Simulation summary

## Hf2IrSi2 [P4/mbm]
PET-OMat-S (machine-learned potential) results
Voigt–Reuss–Hill shear modulus: 101.7 GPa
Young's modulus (Voigt–Reuss–Hill average): 256.1 GPa
elastic stiffness coefficient c11: 315.2 GPa
elastic stiffness coefficient c12: 147.2 GPa
elastic stiffness coefficient c13: 114.2 GPa
elastic stiffness coefficient c33: 240.2 GPa

## Mg2Fe3Ga [R-3m]
SevenNet-l3i5 (machine-learned potential) results
Voigt–Reuss–Hill shear modulus: 41.88 GPa
Young's modulus (Voigt–Reuss–Hill average): 108.5 GPa
elastic stiffness coefficient c11: 146.2 GPa
elastic stiffness coefficient c12: 57.93 GPa
elastic stiffness coefficient c13: 56.63 GPa
elastic stiffness coefficient c33: 160.4 GPa

## Sc2Te2Se [Immm]
MACE-MPA-0 (machine-learned potential) results
Voigt–Reuss–Hill shear modulus: 25.47 GPa
Young's modulus (Voigt–Reuss–Hill average): 60.87 GPa
isotropic Poisson ratio (VRH): 0.195
polycrystalline P-wave velocity: 3.674 km s⁻¹
transverse elastic wave velocity in the polycrystal: 2.261 km s⁻¹
Debye temperature from elastic constants: 243.8 K

## NaHF2 [R-3m]
N12 results
Voigt–Reuss–Hill shear modulus: 12.79 GPa
Young's modulus (Voigt–Reuss–Hill average): 34.30 GPa
elastic stiffness coefficient c11: 47.96 GPa
elastic stiffness coefficient c12: 18.36 GPa
elastic stiffness coefficient c13: 28.46 GPa

## Hg2BiSbO6 [R-3]
PET-OMat-S (machine-learned potential) results
Voigt–Reuss–Hill shear modulus: 47.68 GPa
Young's modulus (Voigt–Reuss–Hill average): 126.3 GPa
elastic stiffness coefficient c11: 231.0 GPa
elastic stiffness coefficient c12: 119.0 GPa
elastic stiffness coefficient c13: 92.60 GPa
elastic stiffness coefficient c33: 112.8 GPa

## BSe [R3m]
DFT-LDA results
Voigt–Reuss–Hill shear modulus: 38.63 GPa
Young's modulus (Voigt–Reuss–Hill average): 92.73 GPa
elastic stiffness coefficient c11: 257.1 GPa
elastic stiffness coefficient c12: 41.73 GPa
elastic stiffness coefficient c13: 8.07 GPa

## Ba5YO6 [C2/m]
MACE-MPA-0 (machine-learned potential) results
Voigt–Reuss–Hill shear modulus: 28.15 GPa
Young's modulus (Voigt–Reuss–Hill average): 72.71 GPa
isotropic Poisson ratio (VRH): 0.291
polycrystalline P-wave velocity: 4.064 km s⁻¹
transverse elastic wave velocity in the polycrystal: 2.205 km s⁻¹
Debye temperature from elastic constants: 266.2 K

## CTe2 [Ibam]
HSE06+D3(BJ) results
Voigt–Reuss–Hill shear modulus: 8.10 GPa
Young's modulus (Voigt–Reuss–Hill average): 18.73 GPa
isotropic Poisson ratio (VRH): 0.157

## LaAu4Al3 [P4/mmm], on the lattice of LaAu4Ga3
GGA-PBEsol results
Voigt–Reuss–Hill shear modulus: 26.45 GPa
Young's modulus (Voigt–Reuss–Hill average): 73.24 GPa
elastic stiffness coefficient c11: 147.9 GPa
elastic stiffness coefficient c12: 59.02 GPa
elastic stiffness coefficient c13: 95.80 GPa
elastic stiffness coefficient c33: 174.6 GPa

## Co3AuSn6 [R-3m]
PET-OMat-S (machine-learned potential) results
Voigt–Reuss–Hill shear modulus: 35.28 GPa
Young's modulus (Voigt–Reuss–Hill average): 93.91 GPa
elastic stiffness coefficient c11: 134.5 GPa
elastic stiffness coefficient c12: 68.10 GPa
elastic stiffness coefficient c13: 72.19 GPa
elastic stiffness coefficient c33: 139.5 GPa

## Mg2NaAlSe4 [I-42m]
GGA-PBEsol results
Voigt–Reuss–Hill shear modulus: 11.37 GPa
Young's modulus (Voigt–Reuss–Hill average): 31.08 GPa
elastic stiffness coefficient c11: 65.74 GPa
elastic stiffness coefficient c12: 35.01 GPa
elastic stiffness coefficient c13: 37.27 GPa

## Hf5S4 [I4/m]
PET-OMat-S (machine-learned potential) results
Voigt–Reuss–Hill shear modulus: 55.05 GPa
Young's modulus (Voigt–Reuss–Hill average): 140.0 GPa
elastic stiffness coefficient c11: 153.3 GPa
elastic stiffness coefficient c12: 78.40 GPa
elastic stiffness coefficient c13: 66.63 GPa
elastic stiffness coefficient c33: 189.7 GPa

## SrTiSb [I4/mmm]
SevenNet-l3i5 (machine-learned potential) results
remark: doubtful: it relaxed to a cell whose proportions differ from the given one's by over 8%
Voigt–Reuss–Hill shear modulus: 19.38 GPa
Young's modulus (Voigt–Reuss–Hill average): 49.88 GPa
elastic stiffness coefficient c11: 67.48 GPa
elastic stiffness coefficient c12: 30.13 GPa
elastic stiffness coefficient c13: 28.31 GPa
elastic stiffness coefficient c33: 48.30 GPa

## Co5NiSe8 [F-43m]
MACE-MPA-0 (machine-learned potential) results
Voigt–Reuss–Hill shear modulus: 37.79 GPa
Young's modulus (Voigt–Reuss–Hill average): 100.5 GPa
elastic stiffness coefficient c11: 151.1 GPa
elastic stiffness coefficient c12: 72.06 GPa
elastic stiffness coefficient c44: 36.67 GPa
isotropic Poisson ratio (VRH): 0.330

## FrRb2Ag3Sb2 [R-3m]
PET-MAD-S 1.6 (machine-learned potential) results
Voigt–Reuss–Hill shear modulus: 8.68 GPa
Young's modulus (Voigt–Reuss–Hill average): 22.62 GPa
elastic stiffness coefficient c11: 29.67 GPa
elastic stiffness coefficient c12: 13.41 GPa
elastic stiffness coefficient c13: 13.69 GPa
elastic stiffness coefficient c33: 31.54 GPa

## Sc3FeGa3Ge2 [P-62m]
SevenNet-l3i5 (machine-learned potential) results
Voigt–Reuss–Hill shear modulus: 34.74 GPa
Young's modulus (Voigt–Reuss–Hill average): 93.24 GPa
elastic stiffness coefficient c11: 127.8 GPa
elastic stiffness coefficient c12: 73.41 GPa
elastic stiffness coefficient c13: 81.32 GPa
elastic stiffness coefficient c33: 167.3 GPa

## La2MnPd3P4 [P-4m2]
SevenNet-0 (machine-learned potential) results
remark: not the ground state
Voigt–Reuss–Hill shear modulus: 22.55 GPa
Young's modulus (Voigt–Reuss–Hill average): 62.32 GPa
elastic stiffness coefficient c11: 121.7 GPa
elastic stiffness coefficient c12: 85.71 GPa
elastic stiffness coefficient c13: 64.80 GPa
elastic stiffness coefficient c33: 118.0 GPa

## Ga4AlBN6 [R3]
PET-OMat-S+D3(BJ) (machine-learned potential) results
Voigt–Reuss–Hill shear modulus: 129.6 GPa
Young's modulus (Voigt–Reuss–Hill average): 319.6 GPa
elastic stiffness coefficient c11: 386.1 GPa
elastic stiffness coefficient c12: 128.3 GPa
elastic stiffness coefficient c13: 90.24 GPa
elastic stiffness coefficient c33: 405.5 GPa

## GaSCl [R3m], on the lattice of AlSCl
rev-vdW-DF2 results
Voigt–Reuss–Hill shear modulus: 16.70 GPa
Young's modulus (Voigt–Reuss–Hill average): 42.27 GPa
elastic stiffness coefficient c11: 92.91 GPa
elastic stiffness coefficient c12: 26.05 GPa
elastic stiffness coefficient c13: 8.75 GPa

## Ag2GaBSe4 [Aem2]
SevenNet-0 (machine-learned potential) results
Voigt–Reuss–Hill shear modulus: 12.26 GPa
Young's modulus (Voigt–Reuss–Hill average): 34.18 GPa
Γ-point frequency of the computational cell's topmost phonon branch: 558.6 cm^-1
energy relative to the I-4 ordering: 18.41 meV atom⁻¹
isotropic Poisson ratio (VRH): 0.394
polycrystalline P-wave velocity: 3.544 km s⁻¹

## Zr2MoSiC4 [P3m1]
MACE-MPA-0 (machine-learned potential) results
Voigt–Reuss–Hill shear modulus: 39.06 GPa
Young's modulus (Voigt–Reuss–Hill average): 108.4 GPa
elastic stiffness coefficient c11: 216.2 GPa
elastic stiffness coefficient c12: 129.8 GPa
elastic stiffness coefficient c13: 119.4 GPa
elastic stiffness coefficient c33: 277.5 GPa

## HfTa2SiC4 [P3m1]
PET-OMAD-S (machine-learned potential) results
Voigt–Reuss–Hill shear modulus: 62.33 GPa
Young's modulus (Voigt–Reuss–Hill average): 168.6 GPa
elastic stiffness coefficient c11: 290.7 GPa
elastic stiffness coefficient c12: 120.1 GPa
elastic stiffness coefficient c13: 156.8 GPa
elastic stiffness coefficient c33: 268.8 GPa

## LiSb3O8 [C2/m]
SevenNet-0 (machine-learned potential) results
Voigt–Reuss–Hill shear modulus: 20.51 GPa
Young's modulus (Voigt–Reuss–Hill average): 50.17 GPa
isotropic Poisson ratio (VRH): 0.223
polycrystalline P-wave velocity: 3.488 km s⁻¹
transverse elastic wave velocity in the polycrystal: 2.084 km s⁻¹
Debye temperature from elastic constants: 280.6 K

## C6H11NSe5 [P1]
rVV10 results
Voigt–Reuss–Hill shear modulus: 7.07 GPa
Young's modulus (Voigt–Reuss–Hill average): 18.39 GPa
isotropic Poisson ratio (VRH): 0.300